DFT results

Q: What does DD-r2SCAN give for N on O's site in MgO in Fm-3m (net spin 1 μB at charge +2 and 2 μB at charge +1) (remark: one charge is never the lowest (negative U); such values missed their lab check)?
A: The vertical photoluminescence energy for electron capture at charge +2 is 1.52 eV and the vertical optical ionization energy, hole to the valence band, initial charge state +2 is 7.10 eV.

Task: estimate the HSE06 result for C substituting for O complexed with a H interstitial defect in bixbyite In2O3 in Ia-3, cubic (spin state with total moment 1 μB for defect charge 0 and 0 μB for defect charge -1) (remark: one charge is never the lowest (negative U); the host also self-traps holes; such energies were too low in their lab check).
Answer: vertical photoluminescence energy for hole capture at charge -1 1.38 eV

Task: estimate the HSE06 result for Sc substituting for Si complexed with a Si vacancy in 4H-SiC in P6_3mc, hexagonal (Si(k) and Si(k) sites, total magnetization 1 μ_B (q = 0) and 2 μ_B (q = -1)) (remark: the same atoms are lower as another defect; the spin is unsure; may be a broken-symmetry spin state; such energies were too low in their lab check).
Answer: vertical photoluminescence energy for electron capture at charge 0 1.60 eV, vertical excitation energy from the defect level to the CBM, initial charge state -1 2.41 eV, vertical photoluminescence energy for hole capture at charge -1 0.73 eV and vertical optical ionization energy, hole to the valence band, initial charge state 0 1.54 eV

Q: What does r2SCAN give for C substituting for N complexed with an Al vacancy in AlN (spin magnetic moments of 0 and 1 μB in charge states 0 and -1, respectively, metastable in charge state -1) (remark: it has rearranged away from the named sites; one charge is never the lowest (negative U); the same atoms are lower as another defect; such energies were too low in their lab check)?
A: The vertical photoluminescence energy for electron capture at charge 0 is 0.60 eV, the vertical excitation energy from the defect level to the CBM, initial charge state -1 is 2.38 eV, the vertical photoluminescence energy for hole capture at charge -1 is 2.53 eV and the vertical optical ionization energy, hole to the valence band, initial charge state 0 is 4.31 eV.